crystal; space group; case; theory; remark; result
trigonal Ba2MgH6; P-3m1; -; DFT (PBEsol); -; volume 13.5 Å³/atom
trigonal ordered Mg0.25Zn0.75S; P3m1; -; hybrid DFT (HSE06); without LO-TO splitting; top optical phonon 389 cm-1
tetragonal AgLa2Y; I-4m2; -; hybrid DFT (HSE06); doubtful: the average over energy may be far from the value at the Fermi level itself, and can even change the other way; density of states within about 0.2 eV of the Fermi level 1.280 states/eV per atom
orthorhombic ordered Sr0.5Ca0.5Ga; Amm2; -; MS2; doubtful: it includes the strain energy of another functional's geometry; energy of formation -0.40 eV/atom
triclinic NaHgBiBr3Cl3; P1; -; DFT (r2SCAN); -; hole mass (harmonic mean over directions) 2.037 m_e
hexagonal SrAuAs; P-6m2; on the lattice of SrAuP; MS2; -; "density of states within about 0.2 eV of the Fermi level 0.278 states/eV per atom; mean Fermi velocity 4.220 10⁵ m/s"
tetragonal BaAuMg2Si; I4mm; -; MS2; -; energy of formation -0.47 eV/atom
orthorhombic CrNi5; Cmmm; -; hybrid DFT (HSE06); -; net moment 1.31 μB/atom
rhombohedral ordered In0.5Al2.5N2As; R3; +2.4% biaxial strain in the (0001) plane; vdW-DF3-opt2; -; "energy relative to the unstrained cell 13.46 meV/atom; mean in-plane stress, positive in tension 5.473 GPa"
tetragonal LaZrSi; P4/nmm; -; PET-OMAD-S (machine-learned potential); without LO-TO splitting; top optical phonon 273 cm-1
tetragonal Y4Zr; I4/m; -; DFT (PBEsol); -; energy of formation 0.08 eV/atom
monoclinic ordered PbZn1.5Cd0.5O3; C2; -; hybrid DFT (HSE06); -; energy of formation -1.10 eV/atom
K3F2Br; Immm; -; SG4; without LO-TO splitting; top optical phonon 217 cm-1
rhombohedral ordered Mg0.4Zn0.6S0.2Se0.8; R3m; -; PET-OMat-S (machine-learned potential); -; "shear modulus (Hill average) 21.65 GPa; Young's modulus (Hill average) 57.05 GPa; elastic constant C11 86.16 GPa; elastic constant C12 36.34 GPa; elastic constant C13 31.30 GPa; elastic constant C33 99.13 GPa"
FeMoAl; P-3m1; -; r²SCAN+SOC; not the ground state; net moment 0.65 μB/atom
monoclinic KZnSO4F; C2/c; -; r²SCAN+D3(BJ)-ATM; -; mean electron mass 0.53 m_e
tetragonal PbMg4SeTe4; I4/mmm; at 4 GPa; DFT (r2SCAN); -; lowest optical phonon at the zone centre (negative if imaginary) 34.40 cm⁻¹
rhombohedral Hf2CAl; R3m; -; MACE-MPA-0 (machine-learned potential); -; "shear modulus (Hill average) 89.55 GPa; Young's modulus (Hill average) 224.8 GPa; elastic constant C11 268.3 GPa; elastic constant C12 94.03 GPa; elastic constant C13 91.94 GPa; elastic constant C33 284.6 GPa"
F; P63/m; -; HSE06+D3; doubtful: two programs disagree under rVV10; volume 17.5 Å³/atom
monoclinic ordered GaAlTe2.5S0.5; Cm; -; rSCAN; doubtful: it includes the strain energy of another functional's geometry; energy of formation -0.50 eV/atom
orthorhombic NbRuRhPt; Pmmm; -; hybrid DFT (HSE06); -; "density of states within about 0.2 eV of the Fermi level 0.309 states/eV per atom; mean Fermi velocity 7.468 10⁵ m/s"
α-Ta2C; P-3m1; +1.6% biaxial strain in the (11-20) plane, other dimensions held; SCAN+rVV10; doubtful; mean Fermi velocity 4.289 10⁵ m/s
hexagonal SrZnSn; P63/mmc; -; PET-OMAD-S (machine-learned potential); -; volume 27.1 Å³/atom
BaCa2I6; R-3m; -; DFT (r2SCAN); -; mean electron mass 0.90 m_e